Computed values

| crystal | system | method | remark | electron affinity [eV] |
|---|---|---|---|---|
| GeBi₂Te₄ | nanosheet | DFT-PBE | doubtful | 4.31 |
| SnMgS₂ | nanosheet, uniaxial Δa/a_0 = +1%, with a the shortest lattice vector | HSE06@PBE | doubtful | 4.39 |
| WS2 | sheet, +1.5% biaxial strain in its plane | rVV10 | - | 4.30 |
| PbSe | sheet, +1.2% biaxial strain in its plane | optB88-vdW | - | 3.38 |
| WSeTe | nanosheet | HSE06@PBE | - | 3.09 |
| YI3 | sheet, on the lattice of SbI3 | DFT-HSE06 | - | 3.17 |
| ordered ZrS₁.₅Se₀.₅ | nanosheet | DFT-PBE | - | 5.32 |
| CrOCl | sheet | DFT-PBEsol | - | 4.90 |